Al2 In2 P1 Sb3 (space group R3m, no. 160), -3% equibiaxial strain in (0001)
functional: AM05
average DOS within approximately ±0.2 eV of the Fermi level: 0.059 states/eV per atom
strain energy per atom: 18.21 meV/atom
mean in-plane stress σ∥ (positive = tensile): -3.386 GPa

Ta2Ti3Ge (space group R-3m), on the lattice of Ta2V3Ge
functional: DFT-PBEsol
average DOS within approximately ±0.2 eV of the Fermi level: 1.059 states/eV per atom
ħω_p (directional average): 3.442 eV
basal-plane Drude plasma energy ħω_p: 3.470 eV
Drude plasma energy ħω_p along the c axis: 3.387 eV
⟨ρλ⟩ (orientational average): 11.40 10⁻¹⁶ Ω m²
product of resistivity and electron mean free path in the ab plane: 10.82 10⁻¹⁶ Ω m²

Pd1 Pt2 Zn4 (space group I4/mmm, no. 139)
functional: DFT-PBEsol
average DOS within approximately ±0.2 eV of the Fermi level: 0.259 states/eV per atom

Hf2 N1 Zn1 (space group Cmcm, no. 63)
functional: DFT-PBEsol
average DOS within approximately ±0.2 eV of the Fermi level: 0.417 states/eV per atom
shear modulus (VRH average): 104.2 GPa
polycrystalline Young's modulus (Hill): 258.4 GPa
ν_VRH: 0.240
longitudinal sound velocity vl (polycrystalline): 4.966 km/s
isotropic aggregate VS: 2.906 km/s

Cu1 O1 (space group P4₂/mmc, no. 131), +1.5% equibiaxial strain in (100)
functional: DFT-PBEsol
average DOS within approximately ±0.2 eV of the Fermi level: 0.565 states/eV per atom
⟨vF⟩: 2.923 10⁵ m/s
strain energy per atom: 4.605 meV/atom
mean in-plane stress σ∥ (positive = tensile): 4.552 GPa

Cu2 Ga2 Hf1 Mg1 (space group P-3m1, no. 164)
functional: BEEF-vdW
average DOS within approximately ±0.2 eV of the Fermi level: 0.291 states/eV per atom

As1 Sc2 Se1 (space group P6₃/mmc, no. 194), cell parameters taken from Sc₂AsTe
functional: DFT-HSE06
average DOS within approximately ±0.2 eV of the Fermi level: 0.470 states/eV per atom

Ti3 Y1 (space group Cmcm, no. 63)
functional: DFT-PBEsol
average DOS within approximately ±0.2 eV of the Fermi level: 1.020 states/eV per atom
shear modulus (VRH average): 39.00 GPa
polycrystalline Young's modulus (Hill): 101.6 GPa
ν_VRH: 0.302
longitudinal sound velocity vl (polycrystalline): 5.291 km/s
isotropic aggregate VS: 2.817 km/s

fcc Cu, uniaxial [110] strain of +1%
functional: DFT (LDA)
average DOS within approximately ±0.2 eV of the Fermi level: 0.277 states/eV per atom
⟨vF⟩: 11.54 10⁵ m/s
ħω_p (directional average): 9.472 eV
⟨ρλ⟩ (orientational average): 6.364 10⁻¹⁶ Ω m²
strain energy per atom: 0.616 meV/atom
axial stress under uniaxial loading (tensile positive): 1.883 GPa
expt.: unstrained Cu (Fm-3m): plasma energy = 8.76 eV (Drude fit to optical data)

Hf2TiRh (space group P4/mmm)
functional: DFT-PBEsol
average DOS within approximately ±0.2 eV of the Fermi level: 1.241 states/eV per atom
shear modulus (VRH average): 57.00 GPa
polycrystalline Young's modulus (Hill): 151.5 GPa
stiffness matrix element C11: 212.1 GPa
stiffness matrix element C12: 123.7 GPa
stiffness matrix element C13: 117.1 GPa

In1 S1 Sc2 (space group R-3m, no. 166)
functional: DFT-PBEsol
average DOS within approximately ±0.2 eV of the Fermi level: 0.485 states/eV per atom
⟨vF⟩: 4.277 10⁵ m/s
shear modulus (VRH average): 45.73 GPa
polycrystalline Young's modulus (Hill): 115.7 GPa
stiffness matrix element C11: 142.2 GPa
stiffness matrix element C12: 36.16 GPa

Pb4SiGe3 (space group P3m1)
functional: optB88-vdW
average DOS within approximately ±0.2 eV of the Fermi level: 0.219 states/eV per atom

Mo3 Nb1 (space group Fm-3m, no. 225)
functional: DFT-PBEsol
average DOS within approximately ±0.2 eV of the Fermi level: 0.528 states/eV per atom
⟨vF⟩: 6.824 10⁵ m/s
shear modulus (VRH average): 111.7 GPa
polycrystalline Young's modulus (Hill): 292.8 GPa
stiffness matrix element C11: 461.7 GPa
stiffness matrix element C12: 154.4 GPa

Ga1 Zr3 (space group Pm-3n, no. 223)
functional: MS-B86bl
average DOS within approximately ±0.2 eV of the Fermi level: 1.068 states/eV per atom

CoPt (space group P4/nmm)
functional: LDA+SOC
average DOS within approximately ±0.2 eV of the Fermi level: 1.044 states/eV per atom
highest spin moment of any atom: 1.694 μ_B
maximum absolute m_orb over all atomic sites: 0.052 μ_B
expt.: CoPt (CuAuI type, P4/mmm): ordered moment = 1.6 μB (for Co, ordered)

Pd8 Te1 (space group I4/mmm, no. 139), uniaxial [001] strain of -2%
functional: vdW-DF2
average DOS within approximately ±0.2 eV of the Fermi level: 1.003 states/eV per atom